Crystal; Case; Method; Remark; Free energy of the product complex with respect to the isolated reactants at 25 °C [kJ/mol]
the aqueous cleavage of the Ti-N bond of Ti(OH)3-NHTi(OH)3 (a cluster model of the oxidised surface of a nitride of Ti) by HF2⁻; 3 further explicit waters, etchant at 1 mol/L, a path on which the metal first binds the new group; ωB97M-V/C-PCM//B3LYP-D4; "this method missed its lab check; includes the metal's uptake of water; the metal may hold too few waters; forms with a further bridge, which can be much lower, were left out"; -121.8
aqueous cleavage of the Si-O bond of SiF2-O in the ring SiF2O(SiH2O)2 (a cluster model of strained SiO2) by water; 3 further explicit waters, in pure water, associative path; ωB97M-V/SMD//B3LYP-D4; this method missed its lab check; 2.6
Si(NH2)(OH)2-N(SiH3)2 + HF reaction in water (Si–N bond breaking, silicon nitride cluster model); 3 further explicit waters, etchant at 1 mol/L, associative path; ωB97M-V/SMD//B3LYP-D4; this method missed its lab check; -70.2
rupture of the Zr–N bond of Zr(OH)3-NH2 (a molecular model of the oxidised surface of zirconium nitride) by the HF2⁻ anion in water; 3 further explicit waters, etchant at 1 mol/L, a path on which the metal first binds the new group; ωB97M-V/C-PCM//B3LYP-D4; "this method missed its lab check; includes the metal's uptake of water; the metal may hold too few waters"; -187.0
the aqueous cleavage of the Si-Si bond of Si(OSiH3)3-SiH3 (a cluster model of silicon under its native oxide) by HF2⁻; 3 further explicit waters, etchant at 1 mol/L, associative path; PBE0-D3(BJ)/SMD//B3LYP-D4; this method missed its lab check; -77.0
aqueous etch step in which HF cleaves the Si-O bond of SiF2-O in the ring cluster SiF2O(SiH2O) used to model strained SiO2; 3 further explicit waters, etchant at 1 mol/L, associative path; DLPNO-CCSD(T)/CBS//B3LYP-D4 plus ωB97M-V/SMD solvation; this method missed its lab check; -97.1
aqueous cleavage of the Ga-O bond of Ga(OH)2(H2O)-OSn(OH)3 (a cluster model of an oxide of In, Ga, Zn or Sn, such as IGZO or ITO) by oxalic acid; 3 further explicit waters, etchant at 1 mol/L, a path on which the metal first binds the new group; r²SCAN-D4/SMD//B3LYP-D4; "this method missed its lab check; includes the metal's uptake of water; the metal may hold too few waters; forms with a further bridge, which can be much lower, were left out"; -103.9
SiF3-N(SiH3)2 + H3PO4 reaction in water (Si–N bond breaking, silicon nitride cluster model); 3 further explicit waters, etchant at 1 mol/L, associative path; LC-ωPBE-D3(BJ)/SMD//B3LYP-D4; this method missed its lab check; -15.4